RbRaUO4 (space group I4mm) was studied in r²SCAN+U shifted to the HSE06 gap, where its direct absorption edge (α = 1 μm⁻¹) equals 5.25 eV, its computed offset of the absorption onset above the band gap equals 1.58 eV, its direct absorption edge (α = 10 μm⁻¹) equals 5.59 eV, its direct optical absorption coefficient α at λ = 589 nm equals 0.00 per μm and its ideal solar cell efficiency for a 0.5 μm thick absorber with direct absorption only equals 0.0 %.
Within r²SCAN, Ir9NiTi2 (space group P4/mmm) is found to have a shortest Ir–Ir distance of 2.69 angstrom, a nearest-neighbour Ni–Ir distance of 2.69 angstrom and a nearest-neighbour Ti–Ir distance of 2.70 angstrom.